Q: What does r²SCAN on HSE06 geometries give for S on O's site next to Sr on Hf's site in monoclinic HfO2 in P21/c (charge +1, spin 1/2, on the O site with 3 Hf at a mean 2.08 Å, about C1 symmetry) (remark: this charge is never the stable one)?
A: The summed spin population Σρ(Hf) is 0.01 electrons, the summed spin population Σρ(O) is 0.50 electrons, the summed spin population Σρ(S) is 0.47 electrons and the summed spin population Σρ(Sr) is 0.02 electrons.